Pb₃SSe₂ in P1̄, Vac_Pb[0] center (site 3 of 4), 24-atom cell, from the pure elements by PBEsol => formation enthalpy 2.19 eV
TiCoSi in P6̄2m, Pt_Si center (next to 3 Co and 6 Ti), 1 in 9 by PBEsol => ΔE_sub 1.55 eV
NaF₃ in R3̄m by r2SCAN => average electron effective mass 1.84 m₀
Sc₆Cu₅Zn in Cmmm by r2SCAN => density of states N(E) averaged over approximately EF ± 0.4 eV 0.703 states/eV per atom
Ni₅Si₃ in P6₃/mcm by HSE06 => density of states N(E) averaged over approximately EF ± 0.4 eV 0.246 states/eV per atom
HfV₆Sn₆ in P6/mmm, (101̄1) face, 12.4 Å film by optB88-vdW => density of states N(E) averaged over approximately EF ± 0.2 eV 0.710 states/eV per atom
ZrTa₂SiC₄ in P3m1, Hf_Zr center, 1 in 4 by HSE06 => ΔE_sub -0.08 eV
Zr₄O in Pm3̄m by LDA => density of states N(E) averaged over approximately EF ± 0.4 eV 0.866 states/eV per atom
Sr₄Mg₂In₆Al₇Cd in C2, close pair by r2SCAN (remark: doubtful) => binding energy Eb of the defect pair (negative for attraction) 0.127 eV
La5CoAu2 in Pbam by rMS-RPBEl => computed band-gap energy 0.00 eV
RhNi₃ in P6₃/mmc by r2SCAN => magnetization M 0.84 μ_B/atom
cubic LiI, (110) face, 8.4 Å film by MS-PBEl => surface energy σ 0.09 J m⁻²
Tl₂MnSnTe₄ in I4̄2m, Vac_Sn[0] center, 32-atom cell by PBEsol (remark: not the ground state) => cell spin magnetic moment 16 Bohr magnetons, largest atomic spin magnetic moment 4.134 Bohr magnetons
ScNi₂Ga in Fm3̄m, (110) face, 10.5 Å film by WC => density of states N(E) averaged over approximately EF ± 0.2 eV 0.680 states/eV per atom
RbMgMnCl₆ in C2, (100) face, 13.0 Å film by r2SCAN => VBM depth below vacuum 7.20 eV
La₄RuCuAu₂ in Pmm2 by PET-OMAD-S (machine-learned potential) => maximum zone-centre vibrational frequency of the computational cell 142.8 cm^-1, mixing energy relative to La₄RuCu₃ and La₄RuAu₃ in the Pmm2 structure 8.788 meV/atom
Ag3CuAl2 in P3m1 by OFR2 => density of states N(E) averaged over approximately EF ± 0.4 eV 0.296 states/eV per atom
HfPtS3Se in Pm by PET-OMAD-S+D3(BJ) (machine-learned potential) (remark: doubtful: it relaxed to a cell whose proportions differ from the given one's by over 8%) => lowest Γ-point phonon frequency excluding acoustic modes (imaginary reported as negative) 71.58 cm^-1
RuCo₂GeSi₂ in P4mm by TASK => density of states N(E) averaged over approximately EF ± 0.4 eV 0.378 states/eV per atom, spin polarization around the Fermi energy -37.66 %, largest atomic spin magnetic moment 0.998 Bohr magnetons
MgAl2Se4 in P-42m, P substituting for Se, 1 in 16 by HSE06 => ΔE_sub 2.07 eV
MgZn₃S₃Te in Pm, Li_Zn center (site 3 of 3), 8.33% Li by r2SCAN (remark: doubtful) => cell spin magnetic moment 0.333 Bohr magnetons, largest atomic spin magnetic moment 0.067 Bohr magnetons
Y₂Sc₂InN₅ in C2 by HSE06 => volume per atom 12.9 Å3/atom
MgYAu4Al2 in R-3m, neutral Au vacancy (14-fold site), 32-atom cell, from the pure elements by PBEsol => formation enthalpy 0.99 eV
Gd₂O₃, film with its surfaces parallel to the (0001) planes, about 12 Å thick, with S for the outermost O by PBEsol => mean distance to the closest neighbouring atom 2.438 Å, geometric thickness (center to center of the outermost atoms) 11.62 Å, minimum distance d_min from a substitution site to any atom in the rest of the slab 2.579 Å